Computed values

Ti4PbSiN2 (P2/m, monoclinic); PBEsol; a-axis lattice constant: 5.315 Å; unit-cell edge length b: 3.029 Å; cell parameter along the c axis: 7.118 Å; theoretical density: 6.960 g/cm^3; average nearest-neighbor distance ⟨dNN⟩: 2.245 Å; β (conventional cell): 108.8 °
Al2SnGeO7 (Cm, monoclinic); r²SCAN; me*: 0.37 m_0
Se2S (P21); MN15-L; calculated lowest direct bandgap: 2.078 eV
PtCo4Ni (P3m1, trigonal); PBEsol; magnetization M: 1.3 μB/atom
HfSiC2 (P6_3mc, hexagonal); WC; calculated band-gap energy: 1.0 eV
HgZn5S5Se (P3m1, trigonal); M11; lowest photon energy hν with α ≥ 10 μm⁻¹: 6.856 eV; reflectance at 589 nm: 10.62 %; 589 nm refractive index: 1.967; extinction coefficient k at 589 nm: 0.000; 193 nm refractive index: 2.298; extinction coefficient k at 193 nm: 0.000
Ni5AuIn2 (I4/mmm, tetragonal); SevenNet-l3i5 (machine-learned potential); VRH shear modulus G: 46.13 GPa; aggregate Young's modulus Y (VRH): 124.4 GPa; C11: 208.7 GPa; C12: 92.63 GPa; C13: 116.9 GPa; C33: 161.6 GPa
C16H6F4N2O2 (P2_1/c, monoclinic), at 4 GPa; rVV10; lowest zone-center optical phonon frequency (negative if imaginary): 56.99 cm⁻¹